First-principles data

| Formula | System | Method | Remark | Result |
|---|---|---|---|---|
| HfO2 (monoclinic, P21/c) | coherent with the (111) plane of the polar phase at +2% biaxial strain, in its own most stable orientation | HSE06 on r2SCAN+rVV10 geometries | not checked against measurements | theoretical band gap 5.91 eV |
| gadolinium- and gallium-doped Pca2_1 Hf0.5Zr0.5O2 with the two dopants on 3.12% and 3.12% of the cation sites respectively and 1.56% of the O sites vacant for charge compensation | stress-free, one Hf15Zr15GdGaO63 SQS, homogeneous ferroelectric reversal along the tetragonal-mediated path | HSE06 on r2SCAN+rVV10 geometries | 4f levels left out | theoretical band gap (at the transition state) 5.34 eV |
| monoclinic HfO2 of space group P21/c doped with Al (6.25% of cation sites) and Ce (3.12% of cation sites), compensated by vacancies on 1.56% of O sites | fully relaxed, single Hf29Al2CeO63 SQS | DFT (PBEsol) | not checked against measurements | theoretical band gap (counting any defect levels) 2.06 eV |
| Ca-Ti co-doped h-BN-like AlN (12.5% Ca, 12.5% Ti of cation sites), constrained to be planar | fully relaxed, single Al36Ca6Ti6N48 SQS | HSE06 on r2SCAN+rVV10 geometries | this method missed its lab check | theoretical band gap (counting any defect levels) 2.01 eV |
| rutile TiO2 | (001) thin film, in-plane strain 50% of that for lattice matching to RuO2, film space group P42/mnm | DD-PBE0 on r2SCAN+rVV10 geometries | not checked against measurements | theoretical band gap 3.01 eV |
| HfO2 with the monoclinic P21/c structure and 3.12% cationic substitution by Sn | fully relaxed, single Hf31SnO64 SQS | hybrid DFT (HSE06) | not checked against measurements | theoretical band gap (counting any defect levels) 5.46 eV |
| antipolar orthorhombic (Pbca) ZrO2 with Ba on 3.12% of the cation sites and compensating vacancies on 1.56% of the O sites | clamped to the polar phase's (001) plane at -1% biaxial strain, in its own lowest orientation, one quasi-random Zr31BaO63 cell | DFT-LDA | not checked against measurements | theoretical band gap (counting any defect levels) 3.71 eV |
| rutile-phase TiO2 with 2 substitutional Zr on the Ti sublattice per 8-formula-unit supercell | space group P1, single quasi-random configuration, relaxed stress-free cell | HSE06 on r2SCAN+rVV10 geometries | not checked against measurements | theoretical band gap 3.72 eV |
| Zn-Ti co-doped h-BN-like GaN (25% Zn, 25% Ti of cation sites), constrained to be planar | fully relaxed, single Ga24Zn12Ti12N48 SQS | DFT-LDA | the same calculation in HSE06 missed its lab check | theoretical band gap (counting any defect levels) 0.66 eV |
| perovskite (SrHfO3)_8 containing 1 Hf-site Mg and 2 Sr-site La | relaxed to zero stress, lowest-energy configuration sampled, SG P1 | HSE06 on r2SCAN+rVV10 geometries | not checked against measurements | theoretical band gap 5.74 eV |
| wurtzite AlN with Yb on 25% of the cation sites | stress-free, one quasi-random Al36Yb12N48 cell | hybrid DFT (HSE06) | this method missed its lab check; 4f levels left out | theoretical band gap (counting any defect levels) 4.39 eV |
| Hf-substituted anatase TiO2 (6 Hf on Ti sites per 8 formula units) | one quasirandom arrangement, vanishing stress tensor, sp. gr. C2/m | r2SCAN+rVV10 | not checked against measurements | theoretical band gap 3.32 eV |